At the SCAN level, LiAlO2 (P63/mmc) shows a calculated energy band gap of 4.5 eV.